Calculated properties

We ran WC on Fe3Co2Mn (P4/mmm) and found that its near-Fermi-level density of states (DOS, window half-width ≈ 0.2 eV) is 0.837 states/eV per atom, its near-E_F spin polarization is 12.43 % and its highest spin moment of any atom is 2.725 μ_B.
We ran rev-vdW-DF2 on tetragonal WAs2 (I4/mmm, #139) and found that its near-Fermi-level density of states (DOS, window half-width ≈ 0.2 eV) is 0.740 states/eV per atom and its average band velocity magnitude at E_F is 4.982 10⁵ m/s.